Simulation summary

Compound & System & Functional & Remark & Calculated VBM–CBM gap (counting any defect levels) [eV] \\
\hline
tetragonal P42/nmc phase of Hf0.5Zr0.5O2 with Ge on 3.12% of the cation sublattice and charge-uncompensated vacancies on 1.56% of the O sublattice & fully relaxed Zr16Hf15GeO63 supercell, one special quasi-random structure & r²SCAN+rVV10 & not checked against measurements; the tetragonal cell is distorted, and is tetragonal only on average & 3.1 \\